rhombohedral BiSbTe3 (R3m), neutral missing Te atom, Te-rich; r2SCAN+rVV10; formation energy: 1.65 eV
monoclinic cadmium indium telluride (Cd3In2Te6) (C2), neutral missing Te atom; r2SCAN+rVV10; change of the net moment by a vacancy: 0.00 μB
cubic FeSi26C27 (F-43m); DFT (r2SCAN); bulk modulus: 223 GPa
rhombohedral manganese iron silicide (Mn3FeSi4) (R3); DFT (r2SCAN); shear modulus: 113 GPa; Young's modulus: 282 GPa
tetragonal praseodymium cobalt silicide (PrCoSi) (P4/nmm); DFT (r2SCAN); density: 6.47 g/cm³; energy above competing phases: -62 meV/atom; states at Fermi level: 0.31 per eV per atom
tetragonal BaCaLaBiO6 (P42/nnm); r2SCANh; calculated band gap: 3.80 eV
B1 aluminum nitride, Zn replacing Al; r2SCAN, against HSE06's band edges; defect's acceptor level, above the valence-band top: 0.57 eV; defect's deepest level, from the nearer band edge: 0.57 eV
SrP3 (C2/m); hybrid DFT (HSE06); calculated band gap: 0.96 eV
monoclinic barium zinc oxide (Ba2ZnO3) (C2/c); DFT (r2SCAN); density: 6.17 g/cm³; energy above competing phases: -28 meV/atom; cohesive energy: 4.80 eV/atom
triclinic mercury cadmium vanadium telluride (Hg8Cd3VTe12) (P1); r2SCAN+rVV10; shear modulus: 11 GPa; Young's modulus: 31 GPa
ilmenite-type ZnGeO3 (R-3); PBE0; net magnetic moment: 0.00 μB/atom
indium antimonide-IV(001) surface (Cmcm); DFT (r2SCAN); adsorption energy of whole H2O in r2SCAN: -0.35 eV
tetragonal intermetallic Cu3Au4In (I4/mmm); DFT (r2SCAN); density: 14.43 g/cm³; energy above competing phases: 33 meV/atom; cohesive energy: 3.55 eV/atom; states at Fermi level: 0.30 per eV per atom
tetragonal cesium cadmium arsenide (CsCd4As3) (P4/mmm); r2SCAN+rVV10; calculated least direct gap: 0.58 eV
orthorhombic Mn5GeSi2 (Amm2); DFT (r2SCAN); volume: 13.1 Å³/atom
TbTi2Ga4 (I4/mmm); revTPSS; formation energy: -0.63 eV/atom